a shorted capacitor of tetragonal (P4mm) BaTiO3 (001) between RuO2-ended SrRuO3(001) electrodes, 17 cation planes thick, ending in BaO, cubic perovskite SrRuO3 strained to fit the film, abrupt single-domain model, with Ca in place of all the outermost cations at its top interface, at the bottom electrode | PBEsol with a finer k-mesh on r2SCAN+rVV10 geometries (remark: the same calculation in r2SCAN+rVV10 missed its lab check; sensitive to spin; a band edge may be pinned at the Fermi level; a band edge is near the Fermi level in r2SCAN+rVV10, so carriers may spill into the film; includes any change in the interface's bonding) | n-type Schottky barrier for P away from the electrode relative to P toward it 0.73 eV